Within r2SCAN, an O atom (bonded to 2 In and 1 Zn; 3.30 Å from the defect) at interstitial H (charge +1; as a hydroxyl; nearest metals Ga at 2.5 Å, In at 2.7 Å, In at 2.7 Å, In at 2.8 Å and Zn at 3.1 Å) in low-density amorphous InGaZnO4 (5.53 g/cm³) (remark: such values missed their lab check; a learned potential made the glass) is found to have a ¹⁷O quadrupole coupling constant (C_Q) of 5.54 MHz and a quadrupolar asymmetry parameter ηQ of 0.21.